amorphous In-Ga-Zn oxide (In:Ga:Zn = 5:1:6), Zn atom (bonded to 4 O; 3.13 Å from the defect) at an O vacancy (charge +2; the missing O was bonded to 3 In and 1 Zn; nearest metals In at 2.4 Å, In at 2.5 Å, Zn at 2.7 Å, In at 2.9 Å and Zn at 3.1 Å) by r2SCAN (remark: not checked against measurements; a learned potential made the glass; without the cell's charged background, about 0.2 eV higher per unit of positive charge; with the core hole its sign may differ) -> initial-state Zn 1s core-level binding energy shift relative to the Zn average in the defect-free film -0.24 eV, initial-state ΔBE(Zn 1s) vs. the same atom without the defect 0.01 eV
am-InGaZnO4, Zn atom (bonded to 4 O; 3.45 Å from the defect) at interstitial H (charge -1; as a hydroxyl; nearest metals Ga at 2.6 Å, Zn at 2.6 Å, Zn at 2.7 Å, In at 3.0 Å and Ga at 3.2 Å) by r2SCAN (remark: not checked against measurements; a learned potential made the glass; it may ionize in a larger cell; metals trap two of the electrons, and in HSE06 such forms are almost never as stable as charge +1; includes a lasting rearrangement of the glass; without the cell's charged background, about 0.2 eV higher per unit of positive charge; with the core hole its sign may differ) -> initial-state Zn 1s core-level binding energy shift relative to the Zn average in the defect-free film 0.00 eV, initial-state ΔBE(Zn 1s) vs. the same atom without the defect -0.03 eV
amorphous indium-zinc oxide (1:3 In:Zn), Zn atom (bonded to 4 O; 3.39 Å from the defect) at an O vacancy (charge +2; the missing O was bonded to 2 In and 1 Zn; nearest metals In at 2.3 Å, Zn at 2.3 Å, In at 2.7 Å, Zn at 2.8 Å and Zn at 2.9 Å) by r2SCAN (remark: not checked against measurements; a learned potential made the glass; without the cell's charged background, about 0.2 eV higher per unit of positive charge; with the core hole its sign may differ) -> initial-state Zn 1s core-level binding energy shift relative to the Zn average in the defect-free film 0.29 eV, initial-state ΔBE(Zn 1s) vs. the same atom without the defect 0.10 eV
amorphous indium-zinc oxide (1:1 In:Zn), Zn atom (bonded to 4 O; 3.98 Å from the defect) at an O vacancy (charge 0; the missing O was bonded to 4 In; nearest metals In at 1.7 Å, In at 2.2 Å, In at 2.3 Å, In at 2.6 Å and Zn at 3.1 Å) by r2SCAN (remark: not checked against measurements; a learned potential made the glass; includes a lasting rearrangement of the glass; with the core hole its sign may differ) -> initial-state Zn 1s core-level binding energy shift relative to the Zn average in the defect-free film 0.25 eV, initial-state ΔBE(Zn 1s) vs. the same atom without the defect -0.09 eV
amorphous In-Ga-Zn oxide (In:Ga:Zn = 1:1:4), Zn atom (bonded to 4 O; 3.68 Å from the defect) at an O vacancy holding two H (charge 0; as two H on metals; the missing O was bonded to 1 In and 3 Zn; nearest metals Zn at 1.9 Å, Zn at 2.1 Å, Zn at 2.3 Å, In at 2.6 Å and Zn at 3.1 Å) by r2SCAN (remark: not checked against measurements; a learned potential made the glass; with the core hole its sign may differ) -> initial-state Zn 1s core-level binding energy shift relative to the Zn average in the defect-free film 0.12 eV, initial-state ΔBE(Zn 1s) vs. the same atom without the defect 0.06 eV
a-InGaZnO (In:Ga:Zn = 4:2:3), Zn atom (bonded to 4 O; 3.95 Å from the defect) at interstitial H (charge -1; as H on metal; nearest metals In at 1.9 Å, In at 1.9 Å, Zn at 3.5 Å, Zn at 3.5 Å and In at 3.6 Å) by r2SCAN (remark: not checked against measurements; a learned potential made the glass; usually not the lowest form at this charge; includes a lasting rearrangement of the glass; without the cell's charged background, about 0.2 eV higher per unit of positive charge; with the core hole its sign may differ) -> initial-state Zn 1s core-level binding energy shift relative to the Zn average in the defect-free film -0.06 eV, initial-state ΔBE(Zn 1s) vs. the same atom without the defect -0.01 eV